Calculated properties

Calculations on a free-standing 0.67 nm thick (110) film of elemental rhodium (Rh) in Fm-3m, no. 225 (5 ML, T = 300 K, I ∥ [001]) with PBEsol on rescaled r2SCAN geometries (remark: not checked against measurements; functionals differ widely on its moments) yield a ballistic conductance per width of 13.6 G₀/nm, a ballistic conductance per cross-sectional area of 1.58 ×10¹⁵ S/m², a ratio to the bulk's ballistic conductance per area of 0.659 and a ratio to the bulk's conductivity (at the same constant relaxation time) of 0.345. With LAK with a full core hole on r2SCAN geometries, we obtain for an O atom (neighbours Zn at 1.89 Å (which has 4 O), Ga at 1.90 Å (5 O), In at 2.26 Å (6 O), In at 2.29 Å (6 O)) in non-crystalline In–Ga–Zn oxide with [In]:[Ga]:[Zn] = 1:2:1 (sample from quench run 2, no defects, structurally rearranged to lower energy, line broadening of 1 eV, absolute energy scale set by the measured peak of ZnO) (remark: such values missed their lab check; a learned potential made the glass) an onset of the O K-edge absorption (where the cross-section reaches 0.25 Mb) of 532.11 eV, a centroid of the O K-edge absorption (over 528 to 548 eV) of 538.69 eV, a peak energy of the O K-edge absorption (1st of 3 peaks) of 534.4 eV, a peak energy of the O K-edge absorption (2nd of 3 peaks) of 537.5 eV and a peak energy of the O K-edge absorption (3rd of 3 peaks) of 539.3 eV. With DD-PBE0 on HSE06 geometries, we obtain for interstitial O in β-Ga2O3 in C2/m (charge +1, spin 1/2, about C1 symmetry, nucleus: O with 3 Ga at 1.84 to 1.94 Å, 2.54 Å from the atom with the most spin) an isotropic ¹⁷O hyperfine coupling a of -8.55 MHz, an axial ¹⁷O hyperfine coupling b (A∥ = a + 2b) of -4.93 MHz, a quadrupole coupling eQVzz/h of ¹⁷O of 5.73 MHz and a net spin on the atom (in its Voronoi cell) of 0.025 electrons. Calculations on WCoP in Pnma, no. 62 (geometry optimized at the r²SCAN level, axis convention b < a < c) with DFT (PBEsol) yield a ballistic conductance per area (across the (001) plane) of 0.367 ×10¹⁵ S/m², a ballistic conductance per area (across the (100) plane) of 0.224 ×10¹⁵ S/m², a ballistic conductance per area (across the (010) plane) of 0.456 ×10¹⁵ S/m², a ballistic conductance per area (across the (110) plane) of 0.396 ×10¹⁵ S/m², a ballistic conductance per area (across the (101) plane) of 0.313 ×10¹⁵ S/m² and a ballistic conductance per area (across the (011) plane) of 0.432 ×10¹⁵ S/m².